r²SCAN on r²SCAN+rVV10 geometries gives one N2 molecule in amorphous SiO2 (at one cell's lowest site, centred 3.22 Å from the nearest atom of the undisturbed glass, closest contact N to O 3.15 Å) (remark: not checked against measurements; a learned potential made the glass) an E(host + dissolved gas) − E(host) − E(free gas) of -0.10 eV.

PBE0-D3(BJ)/SMD//B3LYP-D4 gives the aqueous cleavage of the Si-N bond of Si(NH2)F2-NH2 (a cluster model of silicon nitride) by water (helped by H3PO4) (3 further explicit waters, etchant at 1 mol/L, associative path) (remark: this method missed its lab check; the change with temperature is unreliable; ωB97M-V's Si-N barriers are far below those from measured etch rates) a log10 of the pseudo-first-order Eyring rate constant per bond in s⁻¹ at 80 °C and 1 mol/L etchant of 3.0 and a log10 of the pseudo-first-order Eyring rate constant per bond in s⁻¹ at 160 °C and 1 mol/L etchant of 5.1.

r²SCAN+rVV10 gives the band of the bend of SiH bonded to three Si (4 modes per cell) at the reacting site after the step Si-H* + Si(nPr)Cl3 → Si-Si(nPr)Cl2* + HCl on Si(100)-(2×1), with one H on each dimer atom (1.2 nm² cell) (remark: the product may have lower forms) a mean harmonic wavenumber weighted by IR intensity of 626 cm^-1 and a harmonic frequency with H replaced by D of 461 cm^-1.

HSE06 ΔSCF on r²SCAN geometries gives a Zn atom (neighbours O at 1.83, 1.85 and 1.99 Å; nearest metal Ga at 2.75 Å; 2.39 Å from the defect) at an O vacancy (charge +2; the missing O was bonded to 1 Ga and 2 Zn; nearest metals Zn at 2.4 Å, Zn at 2.5 Å, Ga at 3.0 Å, Zn at 3.6 Å and Zn at 3.6 Å) in amorphous In-Ga-Zn oxide (In:Ga:Zn = 1:1:2) (remark: not checked against measurements; a learned potential made the glass; without the cell's charged background, about 0.2 eV higher per unit of positive charge) a Zn 2p chemical shift in binding energy, referenced to the average of all Zn sites in the defect-free film of 0.82 eV.